Calculated properties

1. cubic Co₄FeZr (space group F4̄3m, cubic), substitutional Pt on the Fe site (PtFe), 1/4 substitution: r²SCAN ΔE_sub -1.22 eV
2. tetragonal SnGa₃Zn₄La₂ (space group P4̄m2, tetragonal), neutral vacant Zn site (VZn) (site 3 of 3), 30 atoms/cell: r²SCAN mean density of states in a window of roughly ±0.4 eV centred on EF 0.303 states/eV per atom
3. rhombohedral AlRuBa₂O₆ (space group R3̄m, rhombohedral), neutral vacant Ba site (VBa) (site 1 of 2), 40-atom cell, μi = μi(pure element): MACE-MPA-0 (machine-learned potential) (remark: not the ground state) formation energy 6.80 eV
4. hexagonal Mn₂Ge (space group P6₃/mmc, hexagonal), substitutional Ag on the Mn site (AgMn) (11-fold site), with 25% silver: PBEsol+DMFT maximum long-time d-shell magnetic moment in the paramagnetic phase 3.626 Bohr magnetons, max. d-shell μ_inst 3.754 Bohr magnetons
5. cubic Zn₂Ta₃N (space group P4₁32, cubic), (001) face, 5.2 Å thin film: GAM work function φ 3.78 eV
6. tetragonal PdRhY₂ (space group I4/mmm, tetragonal): r²SCAN bulk modulus K 106 GPa
7. magnesium telluride, (010)-oriented film, roughly 14 angstroms thick: HSE06 EA 3.06 eV
8. orthorhombic Ga₅MnSc₆ (space group Immm, orthorhombic): r²SCAN cell length a 4.679 angstrom, b-axis lattice constant 6.596 angstrom, lattice constant c 13.99 angstrom
9. cubic SnCaSr (space group F4̄3m, cubic), (110) face, 10.9 Å thin film: GGA-PBEsol surface energy per unit area 0.60 J m⁻²
10. hexagonal PtLaAs (space group P6̄m2, hexagonal), (112̄0) face, 8.7 Å thin film: N12 surface energy per unit area 1.17 J m⁻²
11. monoclinic Ti₆O₇ (space group C2/m, monoclinic), substitutional N on the O site (NO) (site 3 of 4), 1/14 substitution: r²SCAN cell length a 9.902 angstrom, b-axis lattice constant 5.894 angstrom, lattice constant c 4.988 angstrom, average distance from the dopant site to its 4 nearest neighbors 1.987 angstrom, change in average atomic volume 0.497 %
12. tetragonal Ga₁₂ZrSc₃ (space group P4/mmm, tetragonal), substitutional Cd on the Sc site (CdSc) (site 2 of 2), 1/6 substitution: r2SCAN+SOC (remark: doubtful) mean density of states in a window of roughly ±0.4 eV centred on EF 0.344 states/eV per atom
13. tetragonal PdTi₅ (space group P4/mmm, tetragonal), (110) face, 8.2 Å thin film: MS1 work function φ 3.78 eV
14. monoclinic MoWNbSe₆ (space group Cm, monoclinic), nanosheet, 2 layers thick: r2SCAN+D3(BJ)-ATM work function φ 5.54 eV
15. triclinic Ga₄In₃AsSb₆ (space group P1, triclinic), neutral vacant Sb site (VSb) (site 2 of 6), 28 atoms/cell: GGA-PBEsol computed energy gap between occupied and unoccupied states 0.000 eV
16. tetragonal Nb₂TaSi₂ (space group P4/mbm, tetragonal), (100) face, 6.7 Å thin film: r²SCAN mean density of states in a window of roughly ±0.2 eV centred on EF 0.907 states/eV per atom